Calculated properties

We ran r2SCAN on TlHF2 [R-3m] (remark: doubtful: two programs disagree under PBEsol) and found that its static k value is 22.
When Au3F7Si [No. 8] is calculated with MS0 (remark: doubtful: it includes the strain energy of another functional's geometry), the formation energy per atom is -1.5 eV/atom.
We ran r2SCAN on MgPb3S4 [No. 166] and found that its computed minimum vertical band gap is 1.034 eV.
When Co2GaRu [No. 225] is calculated with r2SCAN, the volume is 12 Å^3/atom.